Simulation summary

Cd3Ni3Sb4O16 in P21/c was studied in r2SCAN+U, where its ΔH$_{f}$ equals -1.4 eV per atom.
Within HSE06, Cd3BeTe4 in P-43m is found to have a theoretical minimum vertical gap between the valence and conduction bands of 2.10 eV.
Within r2SCAN, GaMn$_{3}$V$_{2}$ in No. 65 is found to have a ρ of 6.80 g/cm^3, a decomposition energy (negative if stable) of 3 meV atom⁻¹, a cohesive energy per atom of 3.93 eV per atom and a DOS(E$_{F}$) of 0.40 per eV per atom.
Within HSEsol, Zn$_{3}$MgSe$_{4}$ in No. 121 is found to have a theoretical minimum vertical gap between the valence and conduction bands of 2.62 eV, a theoretical band gap with SOC of 2.48 eV, a ρ of 4.80 g/cm^3 and a decomposition energy (negative if stable) of 17 meV atom⁻¹.